DFT results

Pt4Pd4Zn (I4/mmm) by PET-OMat-S (machine-learned potential) → G_Hill 49.40 GPa, Young's modulus (Voigt–Reuss–Hill average) 136.4 GPa, second-order elastic constant C11 302.2 GPa, second-order elastic constant C12 116.4 GPa, second-order elastic constant C13 164.2 GPa, second-order elastic constant C33 225.2 GPa
Nb₂Te₃(1 1 0) surface (No. 11), d_slab = 9.5 Å by GGA-PBEsol → workfunction 3.65 eV
In₅Ag₉ (No. 156), Al dopant on an In site (site 2 of 5), 6.67% Al doping by r²SCAN → density of states N(E) averaged over approximately EF ± 0.4 eV 0.314 states/eV per atom
K4AuBr2Cl (P2/m) by r²SCAN → G_Hill 8.37 GPa, Young's modulus (Voigt–Reuss–Hill average) 21.37 GPa, VRH Poisson's ratio 0.276, polycrystalline longitudinal sound velocity 2.889 km s⁻¹, transverse sound velocity vt of the polycrystalline aggregate 1.607 km s⁻¹, ΘD (elastic) 162.7 K
hcp Ag(101̄1) surface, d_slab = 6.6 Å by HSE → density of states N(E) averaged over approximately EF ± 0.2 eV 0.243 states/eV per atom
Al₆NiCuRh₄ (No. 12) by GGA-PBEsol → B0 188 GPa
Ni₃Ta (No. 223), Cu dopant on a Ni site, substitution level 1/24 by r2SCAN+rVV10 → density of states N(E) averaged over approximately EF ± 0.4 eV 0.790 states/eV per atom
CuCrBa₄F₁₂ (No. 12) by r²SCAN (remark: doubtful) → electron effective mass m* 4.01 m0
IrRu₂Hf₃(1 1 0) surface (No. 123), d_slab = 9.2 Å by rev-vdW-DF2 → density of states N(E) averaged over approximately EF ± 0.2 eV 0.451 states/eV per atom
GaBPSb (Cm), Ge substituting for P (next to 1 B), 1 in 6 by HSE (remark: doubtful: it includes the strain energy of another functional's geometry) → ΔE_sub 1.35 eV
P (No. 38), neutral single vacancy (site 3 of 4), 24-atom cell, μi = μi(pure element) by r2SCAN+rVV10 → defect formation energy 1.89 eV
AgMo₃ (No. 65), neutral Ag vacancy defect, periodic cell with 36 atoms by r²SCAN (remark: doubtful: a label or description may not fit the structure that was computed) → average outward breathing displacement of the defect's nearest neighbours -0.047 Å